DFT results

Within GFN1-xTB (tight binding), AlIn5P6 [P3m1] is found to have a volume of 26 Å³ per atom.
AlRuSr2O6 [Fm-3m] (+1.5% biaxial strain in the (001) plane) was studied in PBEsol (remark: not the ground state), where its volume equals 11 Å³ per atom.
Within r2SCAN, PtTa2 [I4/mmm] is found to have a volume of 17 Å³ per atom.
Within PBEsol, CaBaF2 [R-3m] (+0.8% uniaxial strain along [11-20]) is found to have a volume of 26 Å³ per atom.